Calculated properties

Li(Nb) in Nb3Se4 (space group P6_3/m, No. 176) (substitution level 1/12) was studied in PBEsol, where its lattice constant a equals 10.02 Å, its lattice constant c equals 3.463 Å, its mean distance from the doped site to its 8 nearest neighbours equals 2.744 Å and its change in volume per atom equals 0.815 %.
Within r2SCAN, Cr(V) (next to 1 Rh and 13 V) in V7Rh (space group I4/mmm, No. 139) (substitution level 1/28) is found to have a lattice constant a of 4.200 Å, a lattice constant c of 11.88 Å, a mean distance from the doped site to its 14 nearest neighbours of 2.722 Å and a change in volume per atom of -0.475 %.
Au(Cu) (site 4 of 4) in Ag2Cu2Al (space group P3m1, No. 156) (25% Au doping) was studied in r2SCAN, where its lattice constant a equals 2.833 Å, its lattice constant c equals 21.95 Å, its mean distance from the doped site to its 12 nearest neighbours equals 2.834 Å and its change in volume per atom equals 4.025 %.
Within r2SCAN, Ge(C) (site 3 of 3) in Zr8C4O3 (space group C2/m, No. 12) (substitution level 1/8) is found to have a lattice constant a of 9.412 Å, a lattice constant b of 9.482 Å, a lattice constant c of 6.653 Å, a mean distance from the doped site to its 6 nearest neighbours of 2.518 Å and a change in volume per atom of 4.444 %.
Within r2SCAN, Ti3RhPt2 (space group P4/mmm) is found to have a lattice constant a of 2.843 Å, a lattice constant c of 11.21 Å, a density of 11.67 g/cm³, a mean distance to the nearest neighbour of 2.728 Å and a shortest distance between two atoms of 2.679 Å.
Within r2SCAN, Ru(Cu) in chalcostibite CuSbS2 (substitution level 1/8) is found to have a lattice constant a of 6.143 Å, a lattice constant b of 3.836 Å, a lattice constant c of 14.13 Å, a mean distance from the doped site to its 4 nearest neighbours of 2.362 Å and a change in volume per atom of -0.957 %.
Pd(Ru) in RuNi7 (space group Fm-3m, No. 225) (substitution level 1/4) was studied in r2SCAN, where its lattice constant a equals 7.084 Å, its mean distance from the doped site to its 12 nearest neighbours equals 2.525 Å and its change in volume per atom equals -0.004 %.
Within r2SCAN, Ni4CuSe8 (space group F-43m, No. 216) is found to have a lattice constant a of 9.983 Å, a density of 6.209 g/cm³, a mean distance to the nearest neighbour of 2.363 Å and a shortest distance between two atoms of 2.357 Å.
Within r2SCAN, P substituting for C (next to 2 Mo, 1 Ti and 3 Zr) in Zr2TiMoC4 (space group P-1) (1 in 16) is found to have a lattice constant a of 3.249 Å, a lattice constant b of 5.573 Å, a lattice constant c of 5.589 Å, a mean distance from the doped site to its 6 nearest neighbours of 2.468 Å and a change in volume per atom of 3.259 %.
Sc substituting for Zr in Zr2VFe3 (space group R-3m) (1 in 8) was studied in r2SCAN (remark: doubtful), where its lattice constant a equals 5.097 Å, its lattice constant c equals 12.27 Å, its mean distance from the doped site to its 16 nearest neighbours equals 3.002 Å and its change in volume per atom equals -0.183 %.
In2Al4PSb5 (space group P1, No. 1) was studied in r2SCAN, where its lattice constant a equals 4.382 Å, its lattice constant b equals 7.593 Å and its lattice constant c equals 11.56 Å.
Within HSE06, Ti(La) (8-fold site) in monoclinic La2SiO5 (substitution level 1/8) is found to have a lattice constant a of 8.981 Å, a lattice constant b of 7.682 Å, a lattice constant c of 6.959 Å and a change in volume per atom of -2.541 %.
Fe(Si) in reidite (ZrSiO4) (space group I4_1/a, No. 88) (substitution level 1/8) was studied in r2SCAN, where its lattice constant a equals 4.767 Å, its lattice constant c equals 10.52 Å, its mean distance from the doped site to its 4 nearest neighbours equals 1.775 Å and its change in volume per atom equals 1.036 %.
MgCd2Zn2O5 (space group I-4m2, No. 119) was studied in r2SCAN, where its lattice constant a equals 3.339 Å and its lattice constant c equals 24.11 Å.
Within r2SCAN, F(O) (next to 5 Cd and 1 Zn) in Mg3Cd4ZnO8 (space group Pmm2, No. 25) (6.25% F doping) is found to have a lattice constant a of 3.178 Å, a lattice constant b of 6.388 Å, a lattice constant c of 9.079 Å, a mean distance from the doped site to its 6 nearest neighbours of 2.362 Å and a change in volume per atom of 1.642 %.
Nb(Co) in Co3Si (space group P6_3/mmc, No. 194) (substitution level 1/18) was studied in r2SCAN, where its lattice constant a equals 4.961 Å, its lattice constant c equals 3.959 Å, its mean distance from the doped site to its 12 nearest neighbours equals 2.530 Å and its change in volume per atom equals 3.874 %.
Within PBEsol, Au(Cu) in stannite Cu2CdGeSe4 (25% Au doping) is found to have a lattice constant a of 5.786 Å, a lattice constant c of 11.14 Å, a mean distance from the doped site to its 4 nearest neighbours of 2.553 Å and a change in volume per atom of 3.062 %.
Within r²SCAN+D3(BJ), As(Sb) (3-fold site) in stibnite Sb2S3 (substitution level 1/16) is found to have a lattice constant a of 11.46 Å, a lattice constant b of 3.823 Å, a lattice constant c of 11.17 Å, a mean distance from the doped site to its 3 nearest neighbours of 2.310 Å and a change in volume per atom of -0.566 %.
Within PBEsol, CaIn2As2O7 (space group R32, No. 155) is found to have a lattice constant a of 5.394 Å and a lattice constant c of 24.97 Å.
Within r²SCAN+D3(BJ), P(Se) (site 3 of 7) in Ga5Al3Se7S (space group P3m1, No. 156) (14.3% P doping) is found to have a lattice constant a of 3.745 Å, a lattice constant c of 31.48 Å, a mean distance from the doped site to its 3 nearest neighbours of 2.268 Å and a change in volume per atom of -1.491 %.
Within r2SCAN, MgLaCuAs2 (space group P3m1, No. 156) is found to have a lattice constant a of 4.268 Å, a lattice constant c of 7.079 Å, a density of 5.599 g/cm³, a mean distance to the nearest neighbour of 2.654 Å and a mean distance from As to its 4 nearest neighbours of 2.606 Å.
Within PBEsol, RuRhAl12 (space group Amm2, No. 38) is found to have a lattice constant a of 8.950 Å, a lattice constant b of 7.426 Å and a lattice constant c of 6.550 Å.
TiNiC (space group P-62m, No. 189) was studied in r2SCAN, where its lattice constant a equals 5.636 Å and its lattice constant c equals 3.161 Å.
C(N) in TaMoN (space group Cm, No. 8) (substitution level 1/12) was studied in PBEsol, where its lattice constant a equals 5.118 Å, its lattice constant b equals 2.949 Å, its lattice constant c equals 5.256 Å, its mean distance from the doped site to its 6 nearest neighbours equals 2.132 Å and its change in volume per atom equals 0.364 %.